crystal; symmetry; case; theory; remark; result
Sc4PSe2S; P2/m, no. 10; point defect P_Se^{×} (site 1 of 2), cell size N_atoms = 32; r2SCAN; -; average DOS within approximately ±0.4 eV of the Fermi level 0.443 states/eV per atom
dicopper telluride (Cu2Te); Cmcm, no. 63; sheet, layer number N = 1; LDA; doubtful: it includes the strain energy of another functional's geometry; ΔH_f 0.2 eV per atom
LaPt2Ge; Pnma; -; PET-OMat-S (machine-learned potential); -; "shear modulus (VRH average) 24.76 GPa; Young's modulus (Voigt–Reuss–Hill average) 69.26 GPa; Poisson's ratio from the Hill-averaged bulk and shear moduli 0.398; aggregate compressional wave velocity V_P 3.452 km/s; transverse elastic wave velocity in the polycrystal 1.418 km/s; Debye temperature from elastic wave velocities 175.2 K"
ScCuSe2; P2/m, no. 10; -; PBEsol; -; B_0 67 GPa
Ga3B2P3Sb2; R3m, no. 160; -; r2SCAN; -; average DOS within approximately ±0.2 eV of the Fermi level 0.101 states/eV per atom
nickel(II) selenate (NiSeO4); Cmcm, no. 63; point defect Te_Se, sublattice concentration 1/6; SCAN+rVV10; doubtful: it includes the strain energy of another functional's geometry; substitutional energy -0.2 eV
Mg6PtGa2; P31m, no. 157; point defect In_Mg (13-fold site), sublattice concentration 1/36; PBEsol; -; average DOS within approximately ±0.4 eV of the Fermi level 0.357 states/eV per atom
RuCo2Ni2(100) surface; C2/m, no. 12; 3.6 Å thick layer; r2SCAN; doubtful: it includes the strain energy of another functional's geometry; surface energy σ 2.5 J/m^2